Computed values

- LuTaO4 in P2/c: DFT (PBE) lowest optical-branch frequency at the BZ center (negative for an imaginary mode) 85.98 cm^-1